Computed values

r2SCAN on PBEsol geometries predicts that randomly distributed Re_Ir substitutional defects in Ir (Fm3̄m, cubic) (12.0 defects per 100 lattice sites) has an estimated relative weight of Ir states in the Fermi-level PDOS of 89 % and an estimated relative weight of Re states in the Fermi-level PDOS of 11 %.